First-principles data

- low-density a-InGaZnO4 model with ρ = 4.75 g·cm⁻³, O atom (bonded to 1 In, 1 Ga and 1 Zn at 1.78 to 2.07 Å), defect-free, quenched sample 3: HSE06 on r2SCAN geometries (remark: such values missed their lab check; a learned potential made the glass; the sign means little, as η is near 1) ¹⁷O C_Q 4.98 MHz